Calculated properties

| Crystal | Space group | Functional | Result |
|---|---|---|---|
| Cr3 O6 Ti1 | R3 | r²SCAN | density of states at the Fermi level 0.240 states/eV per atom; spin polarisation near the Fermi level -100 %; largest spin moment on one atom 2.815 μB |
| rock-salt HfC | Fm-3m | GGA-PBEsol | density of states at the Fermi level 0.149 states/eV per atom |